{"formula": "gaseous Te(NH2)", "case": "name: amidotellurium", "xc": "ωB97M-V//ωB97X-D3(BJ)", "remark": "not checked against measurements", "vertical ionization energy [eV]": 8.22, "vertical electron affinity EA_v [eV]": 1.19, "adiabatic electron affinity (AEA) [eV]": 1.54, "vertical electron detachment energy of the anion [eV]": 1.66}
{"formula": "gaseous Hf(NMe2)2", "case": "name: bis(dimethylamido)hafnium", "xc": "ωB97M-V//ωB97X-D3(BJ)", "remark": "not checked against measurements", "vertical ionization energy [eV]": 6.07, "adiabatic ionisation energy [eV]": 5.87}
{"formula": "gaseous BFCl", "case": "name: chlorofluoroboron", "xc": "B2GP-PLYP-D3(BJ)//ωB97X-D3(BJ)", "remark": "not checked against measurements", "vertical ionization energy [eV]": 9.49, "vertical electron affinity EA_v [eV]": 0.66, "adiabatic electron affinity (AEA) [eV]": 1.25, "vertical electron detachment energy of the anion [eV]": 2.22}
{"formula": "gaseous C2F3Br", "case": "name: bromotrifluoroethylene", "xc": "PBE0-D3(BJ)//ωB97X-D3(BJ)", "vertical ionization energy [eV]": 9.71, "adiabatic ionisation energy [eV]": 9.29}
{"formula": "gaseous GaH2(NH2)", "case": "name: amidodihydridogallium", "xc": "ωB97M-V//ωB97X-D3(BJ)", "vertical ionization energy [eV]": 9.80}
{"formula": "gaseous SiCl2(NHMe2)", "case": "name: dichloro(dimethylamine)silicon", "xc": "PBE0-D3(BJ)//ωB97X-D3(BJ)", "remark": "not checked against measurements", "vertical ionization energy [eV]": 8.16, "adiabatic ionisation energy [eV]": 7.33, "adiabatic electron affinity (anion is a weakly bound complex of fragments) [eV]": 0.40, "VDE (anion optimizes to a loose complex of fragments) [eV]": 2.65}
{"formula": "gaseous Co(C2H4)2", "case": "name: bis(ethylene)cobalt", "xc": "B2GP-PLYP-D3(BJ)//ωB97X-D3(BJ)", "remark": "not checked against measurements; the double hybrid and the other functionals disagree", "vertical ionization energy [eV]": 5.23, "adiabatic ionisation energy [eV]": 5.06}
{"formula": "gaseous RuF", "case": "name: ruthenium monofluoride", "xc": "r2SCAN-D4//ωB97X-D3(BJ)", "remark": "not checked against measurements; includes a large, rough spin-orbit shift", "vertical ionization energy [eV]": 8.27, "adiabatic ionisation energy [eV]": 8.16, "adiabatic electron affinity (AEA) [eV]": 1.45}
{"formula": "gaseous GeHMeCl2", "case": "name: dichloro(methyl)germane", "xc": "CCSD(T)//ωB97X-D3(BJ)", "remark": "not checked against measurements", "vertical ionization energy [eV]": 11.16, "adiabatic ionisation energy [eV]": 10.70, "adiabatic electron affinity (AEA) [eV]": 0.69, "vertical electron detachment energy of the anion [eV]": 2.78}
{"formula": "gaseous MoCpCl(CO)", "case": "name: carbonylchloro(cyclopentadienyl)molybdenum", "xc": "PBE0-D3(BJ)//ωB97X-D3(BJ)", "remark": "not checked against measurements", "vertical ionization energy [eV]": 7.40, "vertical electron affinity EA_v [eV]": 1.23, "adiabatic electron affinity (AEA) [eV]": 1.49, "vertical electron detachment energy of the anion [eV]": 1.82}
{"formula": "gaseous WF2Cl", "case": "name: chlorodifluorotungsten", "xc": "CCSD(T)//ωB97X-D3(BJ)", "remark": "not checked against measurements", "vertical ionization energy [eV]": 8.78, "vertical electron affinity EA_v [eV]": 1.35, "adiabatic electron affinity (AEA) [eV]": 1.40, "vertical electron detachment energy of the anion [eV]": 1.47}
{"formula": "gaseous Ti(MeCp)Br3", "case": "name: tribromo(methylcyclopentadienyl)titanium", "xc": "PBE0-D3(BJ)//ωB97X-D3(BJ)", "remark": "not checked against measurements", "vertical ionization energy [eV]": 8.93, "adiabatic ionisation energy [eV]": 8.68, "vertical electron affinity EA_v [eV]": 1.85, "adiabatic electron affinity (AEA) [eV]": 2.29, "vertical electron detachment energy of the anion [eV]": 2.53}
{"formula": "gaseous PdF4", "case": "name: palladium tetrafluoride", "xc": "ωB97M-V//ωB97X-D3(BJ)", "remark": "not checked against measurements; the double hybrid and the other functionals disagree", "vertical ionization energy [eV]": 13.50}
{"formula": "gaseous PtBr(CO)", "case": "name: bromo(carbonyl)platinum", "xc": "ωB97M-V//ωB97X-D3(BJ)", "remark": "not checked against measurements", "vertical ionization energy [eV]": 9.64, "adiabatic ionisation energy [eV]": 9.68}
{"formula": "gaseous SnBr", "case": "name: tin monobromide", "xc": "CCSD(T)//ωB97X-D3(BJ)", "remark": "not checked against measurements", "vertical ionization energy [eV]": 7.15, "adiabatic ionisation energy [eV]": 7.09, "vertical electron affinity EA_v [eV]": 1.29, "adiabatic electron affinity (AEA) [eV]": 1.44, "vertical electron detachment energy of the anion [eV]": 1.52}
{"formula": "gaseous BCl3(SMe2)", "case": "name: trichloro(dimethyl sulfide)boron", "xc": "ωB97M-V//ωB97X-D3(BJ)", "remark": "not checked against measurements", "vertical ionization energy [eV]": 10.35, "IE_ad (cation made up of loosely associated fragments) [eV]": 8.90, "adiabatic electron affinity (anion is a weakly bound complex of fragments) [eV]": 0.80, "VDE (anion optimizes to a loose complex of fragments) [eV]": 4.45}
{"formula": "gaseous IrBr2", "case": "name: iridium dibromide", "xc": "ωB97M-V//ωB97X-D3(BJ)", "remark": "not checked against measurements", "vertical ionization energy [eV]": 9.79, "vertical electron affinity EA_v [eV]": 3.05, "adiabatic electron affinity (AEA) [eV]": 3.18, "vertical electron detachment energy of the anion [eV]": 3.28}
{"formula": "gaseous SiCl2(NH2)2", "case": "name: diaminodichlorosilane", "xc": "r2SCAN-D4//ωB97X-D3(BJ)", "remark": "not checked against measurements", "vertical ionization energy [eV]": 9.64, "adiabatic ionisation energy [eV]": 9.01}
{"formula": "gaseous MoMe5", "case": "name: pentamethylmolybdenum", "xc": "B2GP-PLYP-D3(BJ)//ωB97X-D3(BJ)", "remark": "not checked against measurements", "vertical ionization energy [eV]": 6.98, "AIE (cation rearranges) [eV]": 6.63, "adiabatic electron affinity (AEA) [eV]": 1.03, "vertical electron detachment energy of the anion [eV]": 2.20}
{"formula": "gaseous AlMe3(py)", "case": "name: trimethyl(pyridine)aluminium", "xc": "ωB97M-V//ωB97X-D3(BJ)", "remark": "not checked against measurements", "vertical ionization energy [eV]": 8.60, "adiabatic ionisation energy [eV]": 7.57, "vertical electron affinity EA_v [eV]": 0.30, "adiabatic electron affinity (AEA) [eV]": 0.77, "vertical electron detachment energy of the anion [eV]": 1.03}
{"formula": "gaseous W(O)Me", "case": "name: methyloxotungsten", "xc": "PBE0-D3(BJ)//ωB97X-D3(BJ)", "remark": "not checked against measurements", "vertical ionization energy [eV]": 8.04, "adiabatic ionisation energy [eV]": 7.52, "vertical electron affinity EA_v [eV]": 1.16, "adiabatic electron affinity (AEA) [eV]": 1.18, "vertical electron detachment energy of the anion [eV]": 1.20}
{"formula": "gaseous AsI2", "case": "name: arsenic diiodide", "xc": "CCSD(T)//ωB97X-D3(BJ)", "remark": "not checked against measurements", "vertical ionization energy [eV]": 7.96, "adiabatic ionisation energy [eV]": 8.00}
{"formula": "gaseous TiCl(NH2)2", "case": "name: diamidochlorotitanium", "xc": "r2SCAN-D4//ωB97X-D3(BJ)", "remark": "not checked against measurements", "vertical ionization energy [eV]": 7.14, "adiabatic ionisation energy [eV]": 7.00, "vertical electron affinity EA_v [eV]": 0.10}
{"formula": "gaseous SiH2(CF3)", "case": "name: dihydrido(trifluoromethyl)silicon", "xc": "r2SCAN-D4//ωB97X-D3(BJ)", "remark": "not checked against measurements", "vertical ionization energy [eV]": 9.60, "AIE (cation rearranges) [eV]": 6.85, "vertical electron affinity EA_v [eV]": 1.40, "vertical electron detachment energy of the anion [eV]": 2.63}